Task: estimate the r2SCAN+rVV10 result for Sb₂SeBr₄ in P1.
Answer: density 4.77 g/cm^3, formation energy ΔEcp relative to the most competing phases 25 meV atom⁻¹ and cohesive energy Ec 2.58 eV atom⁻¹

Q: What does DFT (r2SCAN) give for Ni₉Pt₂₈ in R3̄?
A: The volume is 14 A^3/atom.